Compound	Symmetry	System	Functional	Remark	Result
Hf5Si4	P41212	(101) surface plane	r2SCAN	-	surface energy per unit area 1.99 J/m2
BaPb3Te4	R-3m	-	r2SCAN+rVV10	-	theoretical band gap 1.38 eV
LiSO3Cl	C2/m	-	HSE06	-	theoretical band gap 6.55 eV
Lu24Cu7MoO48	P1	-	r2SCAN+U	the magnetic order is undecided	magnetization M 0.01 Bohr magnetons per atom